Computed values

* Lu6SeO12 (space group R-3): r2SCAN volume 12 Å³/atom